Computed values

In2MgSe4 (Fd-3m, #227) by AM05 → calculated smallest direct gap 0.873 eV
YTiAu2Ge2 (P3m1), on the lattice of YScAu2Ge2 by HSE06 (remark: doubtful: the k-mesh, or the interpolation on it, may be too coarse) → magnetic moment 0.18 μB/atom
AlCo2Mn (Fm-3m, #225) by TM → calculated band gap 0.00 eV
trigonal H6K2Si by PBEsol → formation energy -0.20 eV/atom